Computed values

Formula, Case, Theory, Bond length from Cu to the ligand's sulfuryl O [Å], min. Cu–water bond length [Å], Cu–H2O bond length (max) [Å]
Cu(SO4)(H2O)3⁻ (aq), "roughly tetrahedral, singlet, ligand bound by 1 sulfuryl O; ligand, in any protonation state: sulfate", B3LYP-D4/C-PCM with no outer waters, 1.998, 2.026, 2.385